Simulation summary

## cubic Na3OI (Pm-3m), +1.2% biaxial strain in the (001) plane
HSE06@PBE results
computed band gap: 3.41 eV

## CdZnSn2O6 (R3), +0.75% uniaxial strain along [0001]
MACE-MPA-0 (machine-learned potential) results
volume: 12.7 Å³/atom

## orthorhombic W3VS8 (Pmm2)
GGA-PBEsol results
density of states within about 0.4 eV of the Fermi level: 0.233 states/eV per atom

## monoclinic HfNb2TiSi8 (Cm)
GGA-PBE results
computed band gap: 0.00 eV